First-principles data

compound  space group  system  method  result
GaSb doped to 10^19 cm⁻³ with cadmium and grown at 525 °C with the anion chemical potential a fraction 0.91 of the way from the anion-poor to the anion-rich limit  -  -  VASP (PBEsol)  common logarithm of the number of holes per cubic centimeter 19.08; thermal ionisation energy of the acceptor 0.0115 eV; log₁₀ of the concentration of compensating charges in cm⁻³ 12.77; log10 of the solubility limit in cm⁻³ 20.33; dopant supersaturation -0.497 eV
ZrKRbO$_3$  C2/m, monoclinic  (10$\bar{1}$)-oriented surface  r2SCAN+rVV10  activation barrier E$_a$ for dissociating gaseous H$_2$O on the surface with the exchange-correlation functional employed 0.00 eV; activation energy for H$_2$O* dissociation (this run's DFT functional) 0.52 eV; H$_2$O dissociation TS energy (functional used in this trial) -0.57 eV; E$_{ads}$ of intact H$_2$O with the calculation's own functional -1.08 eV